K6O2ClBr (Cmmm)
functional: WC
remark: doubtful: it includes the strain energy of another functional's geometry
E_form: -1.55 eV atom⁻¹